Calculated properties

1. cubic Ni<sub>4</sub>Al<sub>3</sub>Ge in Im-3m: r2SCAN meta-GGA density 6.84 g/cm³, energy above competing phases 52 meV/atom, cohesive energy 4.68 eV/atom, states at Fermi level 0.33 per eV per atom
2. TiMnFe4Si2 in P4/mmm: r2SCAN meta-GGA calculated band gap 0.0 eV
3. trigonal Ni<sub>3</sub>IrPt<sub>2</sub>(0001) surface in P3m1, slab: large: r2SCAN meta-GGA adsorption energy of F by r2SCAN 0.94 eV
4. monoclinic Pt<sub>8</sub>CuAg<sub>13</sub>Au<sub>2</sub> in Cm: r2SCAN meta-GGA energy of formation 0.0 eV per atom
5. monoclinic RuAsSe in P2<sub>1</sub>/c: HSE06 hybrid DFT calculated least direct gap 1.59 eV, calculated band gap with spin-orbit coupling 1.23 eV
6. orthorhombic MnFeSi in Pnma: r2SCAN meta-GGA bulk modulus 169 GPa
7. monoclinic ZrTiNbO<sub>6</sub> in P2<sub>1</sub>/c: r2SCAN meta-GGA energy of formation -3.2 eV per atom
8. cubic Y<sub>2</sub>C<sub>3</sub> (diyttrium tricarbide) in I-43d: r2SCAN meta-GGA volume 14 Å³ per atom
9. cubic NiGe (nickel monogermanide) in Pm-3m: r2SCAN meta-GGA density 8.62 g/cm³, cohesive energy 4.23 eV/atom, states at Fermi level 0.461 per eV per atom
10. hexagonal Ni<sub>5</sub>CuGe<sub>3</sub>(10-10) surface in P6<sub>3</sub>/mcm, spin-restricted: r2SCAN meta-GGA work function 4.9 eV
11. CoNiSi2 in P21/m: r2SCAN meta-GGA volume 12 Å³ per atom
12. ScSbO3 in R3m, (11-20) surface: r2SCAN meta-GGA surface energy 1.1 J/m²
13. monoclinic Sc<sub>9</sub>W<sub>4</sub>O<sub>26</sub> in C2/m: r²SCAN+U (remark: the magnetic order is undecided) net moment 0.0 μB per atom
14. tetragonal FeIr<sub>8</sub>(1 0 0) surface in I4/mmm: r2SCAN meta-GGA work function 4.9 eV
15. rhombohedral RbSbO<sub>3</sub> in R-3: PBE0 energy of formation -1.6 eV per atom
16. hexagonal Cd(SH)Br(10-11) surface in P6<sub>3</sub>mc: r²SCAN+rVV10 (remark: may be polar) surface energy 0.7 J/m²
17. monoclinic Na<sub>15</sub>Mg<sub>4</sub>Al<sub>7</sub>Sn<sub>4</sub>O<sub>30</sub> in C2: HSE06 hybrid DFT calculated least direct gap 5.59 eV, calculated band gap with spin-orbit coupling 5.45 eV
18. SnMoO4F2 in P-1, (001) surface: band alignment in G0W0 (on r²SCAN's bands) ionisation energy by G0W0 10.27 eV, electron affinity by G0W0 at the most stable face 6.55 eV
19. rhombohedral ZnAlPS in R3m: r²SCANh volume 20 Å³ per atom
20. tetragonal In<sub>4</sub>Se<sub>5</sub>S in I-4m2: r²SCAN+rVV10 shear modulus 16 GPa, Young's modulus 44 GPa
21. cubic VFeOsAl(1 1 1) surface in F-43m, spin-restricted: r2SCAN meta-GGA surface energy 3.5 J/m²
22. Sn2(BF4)F3 in Pnma: DD-r²SCANH with spin-orbit coupling excess of the least direct gap over the band gap by DD-r2SCANH 0.02 eV
23. monoclinic Pb<sub>18</sub>Ti<sub>5</sub>WO<sub>36</sub> in Cm: HSE06 hybrid DFT calculated band gap with spin-orbit coupling 1.06 eV
24. CuBe2GaTe4 in I-4, interstitial H: r²SCAN, against HSE06's band edges defect's donor level, below the conduction-band bottom 0.88 eV, defect's acceptor level, above the valence-band top 0.74 eV, defect's deepest level, from the nearer band edge 0.74 eV, formation energy of interstitial H⁺ at the valence-band top 1.42 eV